Calculated properties

Formula & Space group & System & Method & Remark & Result \\
\hline
Cu₆MgO₈ & Fm3̄m & neutral magnesium self-interstitial, 30-atom cell, from the pure elements & mBEEF & doubtful: it includes the strain energy of another functional's geometry & formation energy -1.1 eV \\
Ni₂PdCo₃(112̄0) surface & P6̄m2 & 6.3 Å film & DFT-HSE06 & - & work function 4.3 eV \\
Nb2Pd & P4/nmm & Ta substituting for Nb (next to 13 Nb and 1 Pd), 1 in 16 & r2SCAN+SOC & doubtful: it includes the strain energy of another functional's geometry & substitution energy 0.0 eV \\
Mg₂Si₃O₈ & C2/m & - & rigid-ion Morse (force field) & without LO-TO splitting & highest zone-center phonon frequency 957 cm⁻¹ \\